Calculated properties

## Ca₃NbN₃ [Cmcm], O-for-N substitution (6-fold site), site fraction 1/12
HSE06 results
computed gap between filled and empty levels: 0.000 eV

## 24R-carborundum [R3m], Pd-for-Si substitution (site 6 of 8), doped with 12.5% palladium
MS0 results
computed gap between filled and empty levels: 0.000 eV

## W₃MoS₆Se₂ [P6̄m2], neutral interstitial S, 36-atom supercell
OFR2 results
computed gap between filled and empty levels: 0.107 eV

## zinc-blende HgSe [F-43m], Mn substituting for Hg, 1 in 16
HSE06 results
remark: doubtful: the moment doesn't fit the electron count, so bands are partly filled on this k-mesh
computed gap between filled and empty levels: 0.000 eV
net spin moment of the cell: 4.75 μB
largest spin moment on one atom: 4.553 μB

## WMoS3Se [P-1], Sb substituting for Mo, 1 in 4
optPBE-vdW results
computed gap between filled and empty levels: 0.000 eV

## Rb₂HfClBr₅ [I4mm], neutral vacancy on the Rb sublattice, 36-atom supercell
optB86b-vdW results
remark: doubtful: the cell's symmetry or starting geometry may have kept it from a lower structure
computed gap between filled and empty levels: 0.000 eV

## SnSi₅C₆ [P4̄m2], neutral vacancy on the Sn sublattice, 48-atom supercell
HSE06 results
computed gap between filled and empty levels: 0.000 eV

## Zn₃Ga₂Si₃N₈ [Cmm2], neutral Zn-on-Ga antisite (next to 2 N), 32-atom supercell
TASK results
computed gap between filled and empty levels: 0.000 eV

## In4NP3 [Pmm2], Si substituting for N, 1 in 4
r2SCAN+D3(BJ)-ATM results
computed gap between filled and empty levels: 0.000 eV

## Cu₂HgSnTe₄ [I4̄2m], Pd-for-Cu substitution, site fraction 1/8
HSE06 results
computed gap between filled and empty levels: 0.000 eV

## Y₄Sb₃Bi [Pm3̄m]
vdW-DF3-opt2 results
computed gap between filled and empty levels: 0.000 eV

## Mo₃Te₄ [R3̄], vanadium-for-Mo substitution, site fraction 1/12
LDA results
computed gap between filled and empty levels: 0.000 eV

## Hg₆ZnSe₃Te₄ [Cm], neutral Se-on-Hg antisite (site 5 of 6), 42-atom supercell
LDA results
computed gap between filled and empty levels: 0.000 eV

## In6Al2P5Sb3 [Pm]
vdW-DF3-opt1 results
computed gap between filled and empty levels: 0.000 eV

## Pb₇SnS₈ [P4/mmm], neutral vacancy on the Pb sublattice (site 1 of 4), 32-atom supercell
HSE06 results
computed gap between filled and empty levels: 0.000 eV

## MgCN2 [R-3m], Cr substituting for Mg, 1 in 16
HSE06+SOC results
computed gap between filled and empty levels: 2.383 eV
net spin moment of the cell: 3.999 μB
largest spin moment on one atom: 3.623 μB
largest orbital moment on one atom, in size: 0.173 μB

## In₄Ga₂AlAs₇ [Cm], neutral vacancy on the As sublattice (site 1 of 7), 42-atom supercell
r2SCAN0 results
remark: doubtful
computed gap between filled and empty levels: 0.000 eV
net spin moment of the cell: 0.500 μB
largest spin moment on one atom: 0.073 μB

## scheelite-type yttrium vanadate, Ru-for-vanadium substitution, site fraction 1/4
HSE06 results
computed gap between filled and empty levels: 2.071 eV
net spin moment of the cell: 1 μB
largest spin moment on one atom: 0.660 μB

## Cd2SSe [Pmm2], Bi substituting for S (site 2 of 2), 1 in 6
PBEsol results
remark: doubtful: the moment doesn't fit the electron count, so bands are partly filled on this k-mesh
computed gap between filled and empty levels: 0.000 eV

## SnGe₇ [P4̄m2], Al-for-Sn substitution, site fraction 1/4
GFN1-xTB (tight binding) results
computed gap between filled and empty levels: 0.000 eV

## In₆TeS₃Se₂ [P3m1]
vdW-DF2 results
computed gap between filled and empty levels: 0.000 eV

## strontium selenite [Pnma], Sb-for-Se substitution, doped with 25% antimony
SCAN+rVV10 results
computed gap between filled and empty levels: 0.000 eV

## Ag₂CdSiSSe₃ [Cm], Sb-for-Cd substitution, site fraction 1/4
LDA results
computed gap between filled and empty levels: 0.000 eV

## hexagonal tungsten silicide
optB86b-vdW results
computed gap between filled and empty levels: 0.030 eV

## PdSe2 [Pbca], Lu substituting for Pd, 1 in 8
r2SCAN-L results
computed gap between filled and empty levels: 0.000 eV

## In₃Ga₂AsSb₄ [P1], Si-for-In substitution (next to 1 As and 3 Sb), site fraction 1/9
HSE06 results
computed gap between filled and empty levels: 0.000 eV

## Si₅Ge₃Sn₂ [Imm2], neutral vacancy on the Ge sublattice (site 3 of 3), 30-atom supercell
HSE06 results
computed gap between filled and empty levels: 0.000 eV

## rutile tin(IV) oxide, Se-for-O substitution, doped with 12.5% selenium
PBEsol+D3(BJ) results
computed gap between filled and empty levels: 0.037 eV

## chalcopyrite MgSnSb₂, Ga-for-Sn substitution, site fraction 1/10
HSE06 results
computed gap between filled and empty levels: 0.000 eV

## Ga7N3P4 [Cm]
HSE06 results
computed gap between filled and empty levels: 0.000 eV

## Sr₃CuPtO₆ [C2/c], Sb-for-Pt substitution, site fraction 1/4
HISS results
remark: not the ground state
computed gap between filled and empty levels: 0.113 eV
net spin moment of the cell: 3 μB
largest spin moment on one atom: 0.745 μB

## Pb₂Sn₄S₃Se₃ [P2/m], In-for-Sn substitution (site 1 of 2), site fraction 1/8
BEEF-vdW results
computed gap between filled and empty levels: 0.000 eV